DFT results

* Ni2Al5 (I4/mmm), [110] axis strained uniaxially by -1.2%: MACE-MPA-0 (machine-learned potential) strain energy E_s 0.994 meV/atom, σ_uniaxial (tensile > 0) -1.899 GPa
* HfZrSn2Se8, sheet, -1.2% uniaxial strain along a shortest lattice vector: DFT (LDA) (remark: doubtful) strain energy E_s 0.326 meV/atom